Formula, Symmetry, Functional, Remark, Result
Mn3Fe2Co3, Pmm2, PBEsol, doubtful, mean bond length at the Co site for 12-fold coordination 2.421 Å
niobium cobalt platinum germanide Nb4CoPt3Ge4, "Pm, No. 6", r2SCAN, -, mean bond length at the Co site for 12-fold coordination 2.752 Å; mean bond length at the Pt site for 12-fold coordination 2.813 Å
Cu-Co-Ni compound Cu5Co3Ni6, "Cm, No. 8", PBEsol, -, mean bond length at the Co site for 12-fold coordination 2.463 Å
Ti2Co3NiAl10, Amm2, r2SCAN, -, mean bond length at the Co site for 12-fold coordination 2.553 Å
Ti-Rh-Fe-Co compound Ti3Rh6FeCo2, "C2/m, No. 12", PBEsol, not the ground state, mean bond length at the Co site for 12-fold coordination 2.635 Å; mean bond length at the Fe site for 12-fold coordination 2.650 Å
Co-Cu-Ni compound Co3CuNi, "Cm, No. 8", r2SCAN, -, mean bond length at the Co site for 12-fold coordination 2.485 Å; mean bond length at the Cu site for 12-fold coordination 2.493 Å